Computed values

crystal  symmetry  theory  ΔHf [eV per atom]
CsIn₉Pd₂  P6/mmm  r2SCAN+rVV10  -0.3
CaCuSi2  P21/m  r2SCAN meta-GGA  -0.4
Cl₁₆K₈Pb₃Zn  C2/m  r2SCAN+rVV10  -1.9
Ba₃Nb₂O₉Sr  P3̄m1  r2SCAN meta-GGA  -3.2